compound	symmetry	system	method	result
GaTe	-	2D slab, in-plane εxx = εyy = +0.75%	WC	hole mass (harmonic mean over directions) 1.660 m_e
Zn2CdS3	P3m1	(0001) biaxial strain, ε = -0.8%	mBJ	hole mass (harmonic mean over directions) 0.796 m_e
Si5GeN8	Pm	+1.5% biaxial strain in the (001) plane	PBE	hole mass (harmonic mean over directions) 1.078 m_e; energy relative to the unstrained cell 6.434 meV/atom; mean in-plane stress, positive in tension 6.237 GPa
ordered Ge1.5Sn1.5N4	R-3m	(11-20) biaxial strain, ε = -1%	rSCAN	hole mass (harmonic mean over directions) 0.695 m_e